First-principles data

When the removal of one surface atom as VCl(g) on initially clean VN(100) with 1.5 nm⁻² of N replaced, each by 3 Cl (periodic surface cell, 0.67 nm² in area) is calculated with RPBE//r2SCAN+rVV10 (remark: not checked against measurements; an upper bound; its electronic state is in doubt), the lowest removal energy found among the sites, with any ligands supplied by the surface is 4.91 eV. We ran rev-vdW-DF2//r2SCAN+rVV10 on EtOH adsorbed on diamond(111), with one H on each top C atom (intact molecule, surface coverage 1.14 nm^-2) (remark: not checked against measurements) and found that its ΔE_ads (negative means binding) is -0.21 eV. When the AlH2I* → AlH2* + I* step on a θ-CuAl2(101) slab with mixed Al/Cu termination is calculated with harmonic transition-state theory on RPBE//rev-vdW-DF2 (remark: the saddle has no imaginary mode on a rigid slab), the log10 of the forward rate constant in s⁻¹ at 200 °C is 10.7, the log10 of the forward rate constant in s⁻¹ at 300 °C is 11.1, the log10 of the forward rate constant in s⁻¹ at 400 °C is 11.4, the log₁₀(k_−1/s⁻¹), reverse step, per site with θ = 1 for each reacting adsorbate, T = 300 °C is 10.4 and the log10 of the reactive uptake coefficient per gas-surface collision at T = 300 °C is 0.0. We ran harmonic transition-state theory on RPBE//rev-vdW-DF2 on the reaction Sc(Me-amd)Cp2* → Sc(CH3NC(CH3)NCH2)Cp2* + H* on Al/Sc-terminated Al3Sc(111) precovered with 2.0 Me-amd per nm² (2.03 nm² cell, Me-amd: N,N'-dimethylacetamidinate) (remark: may be too fast, as any rise to the separated fragments isn't counted; the reactant is unbound in this method, so this means little) and found that its log10 of the forward rate constant in s⁻¹ at 200 °C is 1.1, its log10 of the forward rate constant in s⁻¹ at 300 °C is 3.0 and its log10 of the forward rate constant in s⁻¹ at 400 °C is 4.4. We ran r2SCAN+rVV10 on a gain peak (mostly the symmetric C-H stretch of CH3 bonded to Si) in the infrared difference spectrum (after less before, reacting groups only, field normal to the surface, 20 cm-1 line width) of the step O-H* + SiMe3(NMe2) → O-SiMe3* + HNMe2 on (0001) face of beta-Si3N4 carrying 6.0 OH sites and 6.0 NH sites per nm² (computational cell 1.5 nm² in area) (remark: not checked against measurements; the product may have lower forms) and found that its integrated absorption intensity A gained per cell, as for one IR line of equal height is 2.2 km/mol. When (CH3)2NNH2 adsorbed on Rh(111) precovered with 9.9 F per nm² (1.01 nm² cell) is calculated with RPBE//rev-vdW-DF2 (remark: the same calculation in rev-vdW-DF2 missed its lab check on clean surfaces), the binding energy to the surface (negative if bound) is -1.87 eV and the adsorption energy relative to that on the clean surface (positive = destabilized) is -1.51 eV. When the aqueous cleavage of the Ge-Ge bond of Ge(OH)2F-GeH3 (a cluster model of germanium) by OH⁻ (3 further explicit waters, etchant at 1 mol/L, associative path) is calculated with ωB97M-V/SMD//B3LYP-D4 (remark: this method missed its lab check), the INT3 ΔE_el vs. isolated reactants (bond broken, new group bound to the centre) is -16.8 kJ mol⁻¹, the E_el(TS4, H transfer) − E_el(separated reactants) is -4.9 kJ mol⁻¹ and the electronic energy change from the isolated reactants to the product complex is -103.3 kJ mol⁻¹. When a shorted MIM structure with tantalum-terminated TaN(111) plates and a (100)-oriented P42/nmc ZrO2 dielectric (thickness 8 cation planes, lattice fixed to that of the polar phase, pseudocubic notation, in-plane fourfold axis along the long axis of the polar phase, rocksalt TaN electrodes matched to the film, abrupt single-domain) is calculated with PBEsol on r2SCAN+rVV10 geometries (remark: not checked against measurements; an electrode reconstructed; a band edge may be pinned at the Fermi level), the magnitude of the out-of-plane electric field in the film is 1.0 MV/cm. When Cd on Ga's site next to Mg on Ga's site in wurtzite GaN (P63mc) (charge 0, spin 1, about Cs symmetry, nucleus: N with 2 Ga at 1.92 Å, 1 Mg at 2.06 Å and 1 Cd at 2.21 Å, with the most spin) is calculated with PBEsol on HSE06 geometries, the ¹⁴N isotropic hyperfine coupling constant is 5.30 MHz, the axial part b of the ¹⁴N hyperfine interaction (A∥ = a_iso + 2b) is 7.03 MHz, the ¹⁴N NQCC is 2.15 MHz and the Voronoi spin population of the atom is 0.421 electrons. When hydrogen interstitial (H_i) in amorphous In2O3 (N = 180 atoms, sample 7) is calculated with DD-PBE0 + transition-state theory with r2SCAN prefactors (remark: a learned potential made the glass; the activation energy is too high, to judge by measurements), the activation energy for defect diffusion (charge +1, 100–400 °C) is 1.09 eV and the log10 of the diffusion prefactor in cm²/s (charge +1, 100 to 400 °C) is -2.4. We ran HSE06 on r2SCAN+rVV10 geometries on tetragonal (P42/nmc) ZrO2 with Y on 6.25% of the cation sites and W on 3.12% of the cation sites (stress-free, one quasi-random Zr29Y2WO64 cell) (remark: the same calculation in r2SCAN+rVV10 missed its lab check) and found that its ΔE relative to the polar Pca2_1 phase is 11.9 meV per formula unit. We ran HSE06 hybrid DFT on Al_N in an amorphous-Ta2O5 stack between TiN(001) electrodes carrying 5.2×10¹⁴ additional O per cm² (1.5 Å from the outer electrode plane, interface 1, nearest neighbours 5 Ti, 8.6×10¹³ per cm²) (remark: one site in one model; the defect moves or rebonds away from this site; includes a wider rearrangement of the stack; a hybrid's energy for a metal is a doubtful reference; not checked against measurements) and found that its formation energy at the electrode's Fermi level (against fcc Al and N2 molecules) is 1.32 eV. When the reactant complex of the gas-phase reaction Ru(C2H5)Cp(CO)2 + Si(OH)2(OSiH3)2 → Ru(OSi(OH)(OSiH3)2)Cp(CO)2 + C2H6 (singlet; second reactant: a molecular model of a geminal silanol; surface modeled: silica) is calculated with ωB97M-V//ωB97X-D3(BJ) (remark: not checked against measurements), the H(298 K) − ΣH(free reactants, 298 K) is -25.9 kJ mol⁻¹. We ran r2SCAN meta-GGA on a complex of a zinc monovacancy and an interstitial hydrogen atom in zinc-blende ZnSe (F-43m) (charge -1, C3v symmetry, local vibrational mode: the highest of 2, mainly a stretch of Se-H) and found that its H→D isotope shift of the defect's harmonic vibrational frequency is -653.0 cm⁻¹ and its harmonic H/D frequency ratio with the defect's H replaced by D is 1.405. When a surface Ti atom (bonded to 9 Ti, and to S of the adsorbate; 0.2 Å above the adsorbate-free surface's top heavy atom; one of 2 alike) beside reacted EtSH (split into C2H5S (on Ti) and H (on Ti)) on bare Ti(0001) (coverage 0.84 per nm²) is calculated with r2SCAN on r2SCAN+rVV10 geometries (remark: other products may be lower), the initial-state Bader charge of Ti (no core hole) is 0.31 e and the Ti Bader charge (core-hole state, incl. hole charge) is -0.31 e. We ran r2SCAN meta-GGA on an O atom (bonded to 2 In and 1 Ga; 3.36 Å from the defect) at an O vacancy with one H 2.2 Å away (charge -1; as H on metal; the missing O was bonded to 4 In; the metals nearest to the vacant site are In at 1.8 Å, In at 2.0 Å, In at 2.4 Å, In at 2.6 Å and In at 3.7 Å) in non-crystalline In–Ga–Zn oxide with [In]:[Ga]:[Zn] = 3:1:1 (remark: such values missed their lab check; a learned potential made the glass; it may ionize in a larger cell; metals trap two of the electrons, and in HSE06 such forms are almost never as stable as charge +1) and found that its C_Q(¹⁷O) is 5.25 MHz and its asymmetry parameter η of the electric field gradient tensor is 0.65.